Simulation summary

With r2SCAN meta-GGA, we obtain for Hf3Cr2In3 [Immm] (no spin) (remark: doubtful: it includes the strain energy of another functional's geometry) an energy relative to the ferromagnetic start of 580.3 meV per Cr atom.

With DFT-LDA, we obtain for Cr5Al2CN2 [R-3m] (spins alternating (11-20) planes) (remark: doubtful: it includes the strain energy of another functional's geometry) an energy relative to the ferromagnetic start of -2.34 meV per Cr atom.

Calculations on Cr3CsK2Te6 [C2/m] (spins alternating (100) planes) with HSE06 hybrid DFT (remark: doubtful: it includes the strain energy of another functional's geometry) yield an energy relative to the ferromagnetic start of 84.53 meV per Cr atom.

Calculations on CrPt9Ag2 [P4/mmm] (no spin) with DFT-LDA (remark: doubtful: it includes the strain energy of another functional's geometry) yield an energy relative to the ferromagnetic start of 154.9 meV per Cr atom.

With r²SCAN-L, we obtain for Au6CrIn [P4/mmm] (no spin) (remark: doubtful: it includes the strain energy of another functional's geometry) an energy relative to the ferromagnetic start of 2051 meV per Cr atom.

With r2SCAN meta-GGA, we obtain for CsRbMgCrH6 [P3m1] (no spin) an energy relative to the ferromagnetic start of 1512 meV per Cr atom.

With r2SCAN meta-GGA, we obtain for C4CrHfNb2 [C2/m] (no spin) (remark: doubtful: it includes the strain energy of another functional's geometry) an energy relative to the ferromagnetic start of 792.6 meV per Cr atom.

With HISS, we obtain for CrO2S3Sb2 [I4/mmm] (spins alternating (001) planes) (remark: doubtful: it includes the strain energy of another functional's geometry) an energy relative to the ferromagnetic start of 8.22 meV per Cr atom.

With HSE06 hybrid DFT, we obtain for CrN6Nb3Zr2 [P3m1] (spins alternating (10-10) planes) (remark: doubtful: it includes the strain energy of another functional's geometry) an energy relative to the ferromagnetic start of 58.84 meV per Cr atom.

Calculations on Cr2O5Sr2 [Pmmm] (spins alternating (001) planes) with DFT-LDA yield an energy relative to the ferromagnetic start of -116.3 meV per Cr atom.

Calculations on Na6CrS4 [P63mc] (no spin) with r2SCAN meta-GGA yield an energy relative to the ferromagnetic start of 2211 meV per Cr atom.

Calculations on Cr2Pd3Pt5 [Pm] (no spin) with vdW-DF2 (remark: doubtful: it includes the strain energy of another functional's geometry) yield an energy relative to the ferromagnetic start of 764.6 meV per Cr atom.

Calculations on layered CrLiO2 [R-3m] (spins alternating (10-11) planes) with r2SCAN meta-GGA (remark: doubtful: it includes the strain energy of another functional's geometry) yield an energy relative to the ferromagnetic start of -45.90 meV per Cr atom.

With WC, we obtain for Au3CrPd4 [I4/mmm] (no spin) (remark: doubtful: it includes the strain energy of another functional's geometry) an energy relative to the ferromagnetic start of 834.9 meV per Cr atom.

Calculations on CrPt3 [I4/mmm] (spins alternating (100) planes) with r2SCAN meta-GGA (remark: doubtful: it includes the strain energy of another functional's geometry) yield an energy relative to the ferromagnetic start of -125.1 meV per Cr atom.

Calculations on AgBaCrTe3 [P2_1/m] (no spin) with MS1 (remark: doubtful: it includes the strain energy of another functional's geometry) yield an energy relative to the ferromagnetic start of 2197 meV per Cr atom.